Calculated properties

We ran r2SCAN on an O atom (bonded to 2 In and 1 Zn; 2.66 Å from the defect) at interstitial H (charge +1; as a hydroxyl; nearest metals In at 2.6 Å, In at 2.6 Å, In at 2.6 Å, In at 2.7 Å and Zn at 2.8 Å) in amorphous indium-zinc oxide (2:1 In:Zn) (remark: not checked against measurements; a learned potential made the glass; includes a lasting rearrangement of the glass; without the cell's charged background, about 0.2 eV higher per unit of positive charge; with the core hole its sign may differ) and found that its O 1s binding energy shift in the initial-state approximation, relative to the O mean in the pristine film is -0.07 eV and its defect-induced initial-state shift in the O 1s binding energy of the same atom is -0.01 eV.

We ran HISS + one-dimensional multiphonon theory with HSE06 coupling on a C–H defect pair (C_N–H_i) in beta-trisilicon tetranitride (on N bonded to 3 Si at 1.73 Å on average, magnetization 0 μB per cell at charge +2 and 1 μB per cell at charge +1, not the lowest-energy form at charge +1) (remark: one charge is never the lowest (negative U); the pair isn't bound at some charges; one vibration describes it poorly; such values missed their lab check badly, and real capture can be far faster) and found that its hole-capture cross section of the +1 charge state at 300 K, direct multiphonon process is 1.6e-22 cm².

When N-site Se (SeN) in Al7BN8 (space group Cm, No. 8) (ordered alloy, 2a site coordinated by 1 B and 3 Al at an average distance of 1.83 Å) is calculated with r2SCAN (remark: this charge state isn't settled), the Se–B nearest-neighbour bond length for charge +1 is 2.08 Å, the distance of the Se atom from the lattice site, charge +1 is 0.07 Å, the Se–B nearest-neighbour bond length for charge -1 is 2.07 Å and the distance of the Se atom from the lattice site, charge -1 is 0.03 Å.

We ran RPBE//rev-vdW-DF2 on the reaction Ti(N(CH3)2)3Cp(g) + NH3(g) → TiN(s) + CpH(g) + HN(CH3)2(g) + 2 CH3NCH2(g) + 3/2 H2(g) (remark: this method missed its lab check, putting depositions too far uphill) and found that its ZPE-uncorrected reaction energy (electronic energies only) is 1.27 eV, its Gibbs free energy change at 200 °C for gaseous reactants and products each at 1 bar is -1.66 eV, its Gibbs free energy change at 300 °C for gaseous reactants and products each at 1 bar is -2.17 eV and its Gibbs free energy change at 400 °C for gaseous reactants and products each at 1 bar is -2.67 eV.